When gaseous Bi(NH2) (name: amidobismuth) is calculated with CCSD(T)//ωB97X-D3(BJ) (remark: not checked against measurements), the vertical IP is 7.40 eV, the IE_ad is 7.31 eV, the VEA is 0.84 eV, the adiabatic electron affinity is 0.97 eV and the vertical electron detachment energy of the anion is 0.96 eV. When gaseous SiH(OEt) (name: ethoxohydridosilicon) is calculated with PBE0-D3(BJ)//ωB97X-D3(BJ) (remark: not checked against measurements), the vertical IP is 8.73 eV, the IE_ad is 8.15 eV, the VEA is 0.31 eV, the adiabatic electron affinity is 0.50 eV and the vertical electron detachment energy of the anion is 0.61 eV.